DFT results

formula  symmetry  functional  result
Bi6ZnO8(SO4)2  C2  r²SCAN  number of electrons in occupied 3p states per S atom 1.2; occupied S 3p band center relative to the valence band maximum -6.59 eV; number of electrons in occupied 2p states per O atom 5.0; occupied O 2p band center relative to the valence band maximum -2.79 eV
Cs2NaCmI6  Fm-3m  r2SCAN+rVV10  number of electrons in occupied 5p states per Cs atom 6.0; occupied Cs 5p band center relative to the valence band maximum -7.50 eV; Cm 6d electron count per atom (filled states) 1.9; Cm 5f electron count per atom (filled states) 7.2; occupied Cm 5f band center relative to the VBM -2.41 eV; number of electrons in occupied 5p states per I atom 5.5
NaTlUF6  P-31c  r2SCAN+U  number of electrons in occupied 6s states per Tl atom 1.9; occupied Tl 6s band center relative to the valence band maximum -3.87 eV; number of electrons in occupied 6p states per Tl atom 0.3; occupied Tl 6p band center relative to the valence band maximum -5.31 eV; number of electrons in occupied 6d states per U atom 1.2; occupied U 6d band center relative to the valence band maximum -5.73 eV
ThCu4Al8  I4/mmm  r²SCAN  number of electrons in occupied 3p states per Al atom 2.3; occupied Al 3p band center relative to the Fermi level -4.35 eV
Pd4Zn2InSn  P4/mmm  r²SCAN  number of electrons in occupied 4d states per Pd atom 9.5; occupied Pd 4d band center relative to the Fermi level -3.42 eV; number of electrons in occupied 3d states per Zn atom 10; occupied Zn 3d band center relative to the Fermi level -7.69 eV; number of electrons in occupied 5s states per In atom 1.2; occupied In 5s band center relative to the Fermi level -6.76 eV
Cs2RbSb2Br9  P-3m1  r2SCAN+rVV10  number of electrons in occupied 5p states per Sb atom 2.2; number of electrons in occupied 4p states per Br atom 5.5; occupied Br 4p band center relative to the valence band maximum -2.41 eV
CsCrP2SeS6  C2  r2SCAN+rVV10  number of electrons in occupied 5p states per Cs atom 6.0; occupied Cs 5p band center relative to the valence band maximum -7.48 eV; number of electrons in occupied 3d states per Cr atom 4.7; occupied Cr 3d band center relative to the valence band maximum -1.84 eV; number of electrons in occupied 3p states per P atom 2.8; number of electrons in occupied 4p states per Se atom 4.3
CsRbGeTe3  C2/m  r2SCAN+rVV10  number of electrons in occupied 4p states per Ge atom 2.5; number of electrons in occupied 5s states per Te atom 1.8; occupied Te 5s band center relative to the valence band maximum -10.00 eV; number of electrons in occupied 5p states per Te atom 4.6; occupied Te 5p band center relative to the valence band maximum -1.31 eV
C18H10N2O  P-1  r2SCAN+rVV10  number of electrons in occupied 2p states per N atom 3.5; occupied N 2p band center relative to the valence band maximum -3.54 eV
Ca2Ag5F12  P-1  r²SCAN  number of electrons in occupied 4d states per Ag atom 9.6; occupied Ag 4d band center relative to the valence band maximum -2.24 eV; number of electrons in occupied 2p states per F atom 5.7; occupied F 2p band center relative to the valence band maximum -3.67 eV
Y2SiCl2  P-3m1  r2SCAN+rVV10  number of electrons in occupied 4d states per Y atom 1.7; occupied Y 4d band center relative to the valence band maximum -2.79 eV; number of electrons in occupied 3p states per Si atom 3.3; occupied Si 3p band center relative to the valence band maximum -1.42 eV; number of electrons in occupied 3p states per Cl atom 5.4; occupied Cl 3p band center relative to the valence band maximum -5.22 eV
NiTeSe4  C2/m  r2SCAN+rVV10  number of electrons in occupied 3d states per Ni atom 8.6; occupied Ni 3d band center relative to the Fermi level -2.83 eV; number of electrons in occupied 5s states per Te atom 1.9; occupied Te 5s band center relative to the Fermi level -11.91 eV; number of electrons in occupied 5p states per Te atom 3.3; number of electrons in occupied 4p states per Se atom 4.4
YCu2Sn  P63/mmc  r²SCAN  number of electrons in occupied 4d states per Y atom 2.3; occupied Y 4d band center relative to the Fermi level -2.23 eV; number of electrons in occupied 3d states per Cu atom 9.7; occupied Cu 3d band center relative to the Fermi level -3.12 eV; number of electrons in occupied 5s states per Sn atom 1.4; occupied Sn 5s band center relative to the Fermi level -7.81 eV
CsK2PdO2  Pnnm  r2SCAN+rVV10  number of electrons in occupied 2p states per O atom 5.1; occupied O 2p band center relative to the valence band maximum -2.66 eV
C16H14BrNO2S2  P-1  r2SCAN+rVV10  number of electrons in occupied 2p states per C atom 2.7; occupied C 2p band center relative to the valence band maximum -5.39 eV; number of electrons in occupied 1s states per H atom 0.6; occupied H 1s band center relative to the valence band maximum -5.88 eV; number of electrons in occupied 2p states per O atom 4.1; occupied O 2p band center relative to the valence band maximum -4.83 eV
MgPd2Ag  P4/mmm  r²SCAN  number of electrons in occupied 4d states per Pd atom 9.6; occupied Pd 4d band center relative to the Fermi level -2.37 eV; number of electrons in occupied 4d states per Ag atom 9.8; occupied Ag 4d band center relative to the Fermi level -4.58 eV
Ba2Ag4In3Sn  P-4m2  r²SCAN  number of electrons in occupied 5p states per In atom 2.6; occupied In 5p band center relative to the Fermi level -2.06 eV; number of electrons in occupied 5s states per Sn atom 1.6; occupied Sn 5s band center relative to the Fermi level -7.08 eV; number of electrons in occupied 5p states per Sn atom 3.1; occupied Sn 5p band center relative to the Fermi level -2.31 eV
C4H6N8S2  P21/c  r2SCAN+rVV10  number of electrons in occupied 2p states per C atom 2.7; occupied C 2p band center relative to the valence band maximum -5.21 eV; number of electrons in occupied 1s states per H atom 0.6; occupied H 1s band center relative to the valence band maximum -5.08 eV; number of electrons in occupied 2p states per N atom 3.1; occupied N 2p band center relative to the valence band maximum -4.13 eV
BaAu12  I4/mmm  r²SCAN  number of electrons in occupied 5p states per Ba atom 6.0; occupied Ba 5p band center relative to the Fermi level -13.49 eV; number of electrons in occupied 5d states per Au atom 9.8; occupied Au 5d band center relative to the Fermi level -4.22 eV
Pd4Ag3Bi2  P-3m1  r²SCAN  number of electrons in occupied 4d states per Pd atom 9.5; occupied Pd 4d band center relative to the Fermi level -2.67 eV; number of electrons in occupied 4d states per Ag atom 9.8; occupied Ag 4d band center relative to the Fermi level -4.72 eV; number of electrons in occupied 6s states per Bi atom 1.8; occupied Bi 6s band center relative to the Fermi level -11.24 eV
Fe2SbAs3  Pm  r²SCAN  number of electrons in occupied 4s states per As atom 1.7; occupied As 4s band center relative to the Fermi level -11.01 eV; number of electrons in occupied 4p states per As atom 3.5; occupied As 4p band center relative to the Fermi level -3.41 eV
ScNb2Rh9  P4/mmm  r²SCAN  number of electrons in occupied 3d states per Sc atom 1.8; occupied Sc 3d band center relative to the Fermi level -2.37 eV; number of electrons in occupied 4d states per Nb atom 4.0; occupied Nb 4d band center relative to the Fermi level -3.15 eV; number of electrons in occupied 4d states per Rh atom 8.2; occupied Rh 4d band center relative to the Fermi level -2.80 eV
Y8Co  P-62m  r²SCAN  number of electrons in occupied 4d states per Y atom 2.1; occupied Y 4d band center relative to the Fermi level -0.96 eV; number of electrons in occupied 3d states per Co atom 7.9; occupied Co 3d band center relative to the Fermi level -1.56 eV
Ta5MnRu6  Immm  r²SCAN  number of electrons in occupied 5d states per Ta atom 3.8; occupied Ta 5d band center relative to the Fermi level -3.82 eV; number of electrons in occupied 3d states per Mn atom 5.5; occupied Mn 3d band center relative to the Fermi level -3.31 eV; number of electrons in occupied 4d states per Ru atom 7.3; occupied Ru 4d band center relative to the Fermi level -3.62 eV